Crystal & Symmetry & Functional & Remark & Energy of the lowest non-ferromagnetic order relative to the ferromagnetic state [meV per magnetic atom] \\
\hline
GdGaAl & P-6m2 & r2SCAN & - & -13 \\
tetragonal Ba1 Ni1 O6 Po1 Sr1 & I4̄ & r²SCAN+U & - & -58 \\
orthorhombic Ca2 Cl6 Mo1 & Pmma & r²SCAN+U+rVV10 & - & -268 \\
orthorhombic Fe1 O4 P1 & C222 & r2SCAN & the magnetic order is undecided & -29 \\
tetragonal Fe2 Ge1 S4 & I4̄2m & r2SCAN & - & -98 \\
Mn2N & P4/nmm & r2SCAN & - & -304 \\
Fe2OF4·4H2O & C2/m & r²SCAN+U+rVV10 & - & -203 \\
trigonal Cl6 Li1 Mn1 Ru1 & P312 & r²SCAN+U+rVV10 & - & -12 \\
Fe7O9F3 & P1 & r²SCAN+U & - & -241 \\
tetragonal Co3 Ge2 Mn2 Ni1 & I4̄2d & r2SCAN & - & 187 \\
hexagonal As1 Ni1 U1 & P6₃/mmc & r2SCAN & - & -53 \\
KCuZnF6 & R-3 & r2SCAN & - & -41.2 \\
Co9H & I4/mmm & r2SCAN & - & 282 \\
orthorhombic Ce1 O6 Sc2 Y1 & Pmn2₁ & r²SCAN+U & the magnetic order is undecided & 0.0 \\
triclinic Mn2 O4 V1 & P1̄ & r2SCAN & - & -45 \\
monoclinic Cl6 Cu1 K2 Ni1 & P2₁/c & r²SCAN+rVV10 & - & -89 \\